Computed values

According to PBEsol ΔSCF on r²SCAN geometries, O on S's site next to W on Mo's site in 2H-MoS2 in P63/mmc (2H polytype, at the measured lattice, charge 0, atom: W with 1 O at 2.05 Å and 5 S at 2.39 to 2.41 Å, part of the defect) (remark: such values missed their lab check, which had only other elements) has a W 4f XPS chemical shift vs. W on the Mo site (q = 0) of 0.24 eV.